{"formula": "kyawthuite (BiSbO₄)", "case": "conduction electrons", "xc": "r2SCAN + SOC", "Seebeck coefficient (1e+18 cm⁻³ doping, 300 K) [μV/K]": -523, "Seebeck coefficient (1e+19 cm⁻³ doping, 300 K) [μV/K]": -326, "Seebeck coefficient (1e+20 cm⁻³ doping, 300 K) [μV/K]": -141, "Seebeck coefficient (1e+21 cm⁻³ doping, 300 K) [μV/K]": -31}
{"formula": "BaY₂Si₃O₁₀", "sg": "P2₁/m", "case": "calculated at 600 K", "xc": "DFT-r2SCAN", "frequency at 50% cumulative lattice thermal conductivity [cm-1]": 54, "frequency at 90% cumulative lattice thermal conductivity [cm-1]": 324}
{"formula": "C5A3 (Ca₅Al₆O₁₄)", "xc": "DFT-r2SCAN", "largest linear electro-optic coefficient [pm/V]": 0.64, "(n³r)_max [pm/V]": 3.19, "largest electro-optic n³r normalised to the permittivity along the field [pm/V]": 0.31}
{"formula": "Cs₂RbAs", "sg": "P6₃/mmc", "xc": "r2SCAN+rVV10", "average phonon frequency [cm-1]": 61, "Debye temperature θD from the average phonon frequency [K]": 117, "largest phonon band gap [cm-1]": 0, "phonon zero-point energy EZP [meV/atom]": 11.3, "constant-volume specific heat capacity at 298 K [J g⁻¹ K⁻¹]": 0.232}
{"formula": "TaNiB₂", "sg": "Pnma", "xc": "HSE06 + SOC", "intrinsic a-axis thermopower at 300 K [μV/K]": 0, "intrinsic a-axis thermopower at 600 K [μV/K]": 1, "intrinsic a-axis thermopower at 900 K [μV/K]": 1, "intrinsic Seebeck coefficient along the b axis at 300 K [μV/K]": 5, "intrinsic Seebeck coefficient along the b axis at 600 K [μV/K]": 11, "intrinsic Seebeck coefficient along the b axis at 900 K [μV/K]": 16}
{"formula": "francisite-type BiCu₃O₂(SeO₃)₂I", "xc": "r2SCAN+rVV10", "remark": "without LO-TO splitting", "top zone-centre optical mode [cm-1]": 826}
{"formula": "CH₂CoO₃", "sg": "R-3", "xc": "DFT-HSE06", "high-frequency dielectric constant": 2.53, "optical refractive index": 1.59, "birefringence": 0.037, "normal-incidence reflectance below the band gap": 0.052, "clamped-ion polarisability [Å³ per formula unit]": 5.99}
{"formula": "SmNiSi₂", "sg": "Cmcm", "xc": "DFT-r2SCAN", "intrinsic resistivity at 300 K [μΩ cm]": 19.0}
{"formula": "hexagonal LiI", "xc": "r2SCAN+rVV10 and r2SCAN", "remark": "signs depend on the cell's orientation", "piezoelectric charge constant (d15) [pC/N]": -17.7, "piezoelectric charge constant (d31) [pC/N]": -7.3, "piezoelectric charge constant (d33) [pC/N]": 14.2}
{"formula": "Cu₂MoSe₄", "sg": "P-42m", "case": "calculated at 300 K", "xc": "r2SCAN+rVV10", "frequency at 50% cumulative lattice thermal conductivity for 100 nm grains [cm-1]": 48, "frequency at 90% cumulative lattice thermal conductivity for 100 nm grains [cm-1]": 100}
{"formula": "CaGaAlSe4", "sg": "P4/nbm", "case": "holes", "xc": "HSE06 + SOC", "Seebeck coefficient (1e+18 cm⁻³ doping, 300 K) [μV/K]": 585, "Seebeck coefficient (1e+19 cm⁻³ doping, 300 K) [μV/K]": 387, "Seebeck coefficient (1e+20 cm⁻³ doping, 300 K) [μV/K]": 198, "Seebeck coefficient (1e+21 cm⁻³ doping, 300 K) [μV/K]": 53}
{"formula": "AcBrClF", "sg": "R3m", "xc": "r2SCAN+rVV10", "single-axis rms displacement u_rms (Ac, 0 K) [angstrom]": 0.035, "single-axis rms displacement u_rms (Br, 0 K) [angstrom]": 0.051, "single-axis rms displacement u_rms (Cl, 0 K) [angstrom]": 0.059, "single-axis rms displacement u_rms (F, 0 K) [angstrom]": 0.065}
{"formula": "BaSr₂CaSb₂O", "sg": "I4mm", "case": "holes", "xc": "HSE06 + SOC", "Seebeck coefficient (1e+18 cm⁻³ doping, 900 K) [μV/K]": 572, "Seebeck coefficient (1e+19 cm⁻³ doping, 900 K) [μV/K]": 376, "Seebeck coefficient (1e+20 cm⁻³ doping, 900 K) [μV/K]": 190, "Seebeck coefficient (1e+21 cm⁻³ doping, 900 K) [μV/K]": 73}
{"formula": "L12 NbRu₃", "xc": "DFT-r2SCAN", "mean linear expansion coefficient α at 1000 K [10⁻⁶/K]": 9.0, "mean linear expansion coefficient α at 1300 K [10⁻⁶/K]": 9.2}
{"formula": "CdZn₂Te₃", "sg": "Cc", "case": "calculated at 300 K", "xc": "r2SCAN+rVV10", "median MFP of heat-carrying phonons [nm]": 180, "median velocity of the phonons responsible for heat conduction [km s⁻¹]": 1.9, "median τ of heat-carrying phonons [ps]": 93}
{"formula": "NaH₂AsO₄·H₂O", "sg": "P2₁/m", "case": "conduction electrons", "xc": "r2SCAN + SOC", "maximum power factor divided by relaxation time at 300 K [×10¹⁰ W/(m K² s)]": 3.1, "maximum power factor divided by relaxation time at 600 K [×10¹⁰ W/(m K² s)]": 8.5, "maximum power factor divided by relaxation time at 900 K [×10¹⁰ W/(m K² s)]": 15}